DFT results

When a Ga atom (bonded to 4 O; 3.30 Å from the defect) at an O vacancy with one H 3.4 Å away (charge -1; as H on metal; the missing O was bonded to 1 Ga and 2 Zn; the metals nearest to the vacant site are Zn at 1.6 Å, Zn at 1.7 Å, Zn at 2.1 Å, Zn at 2.2 Å and Zn at 3.3 Å) in amorphous InGaZnO_x (In/Ga/Zn molar ratio 1/1/4) is calculated with r²SCAN (remark: not checked against measurements; a learned potential made the glass; it may ionize in a larger cell; metals trap two of the electrons, and in HSE06 such forms are almost never as stable as charge +1; includes a lasting rearrangement of the glass; without the cell's charged background, about 0.2 eV higher per unit of positive charge; with the core hole its sign may differ), the Ga 1s binding energy shift without final-state effects, relative to the Ga average in the defect-free film is -0.06 eV and the Ga 1s binding energy shift in the initial-state approximation, relative to the same atom without the defect is 0.00 eV.